Computed values

compound	system	functional	remark	result
amorphous mixed oxide of indium, gallium and zinc in the atomic proportions 1:1:2	O atom (bonded to 1 Ga and 3 Zn at 1.88 to 2.14 Å), no defects, quench #7	r2SCAN with semicore states	such values missed their lab check; a learned potential made the glass	¹⁷O QCC (C_Q) -3.17 MHz
clean rutile TiO2(110) slab	ordered monolayer of the alcohol C4H10O (R-OH → RO* + H*, R = butyl, H* on a surface anion)	optB88-vdW on rev-vdW-DF2 geometries	not checked against measurements; sensitive to the slab's thickness; a small difference, which magnifies errors; at one density or more, not every molecule is bonded to the surface; at one density or more, protons moved, so the layer isn't quite the equation's product	differential reaction energy per molecule from 3.49 to 5.23 molecules/nm² (negative = favorable) -0.6 eV